1. (11-20)-oriented CoTi<sub>3</sub>S<sub>6</sub> surface (R-3), slab thickness = 11.5 Å: r²SCAN work function Φ 5.4 eV
2. (100)-oriented NiFeCaAs<sub>2</sub> surface (I-4m2), slab thickness = 6.0 Å: r²SCAN (remark: not the ground state) work function Φ 3.9 eV
3. Rb2KAs (P63/mmc), (11-20) surface, 14.6 Å film: DFT-LDA work function Φ 2.7 eV
4. (010)-oriented RuSrSi<sub>2</sub> surface (P2<sub>1</sub>/m), slab thickness = 8.1 Å: GGA-PBEsol work function Φ 3.6 eV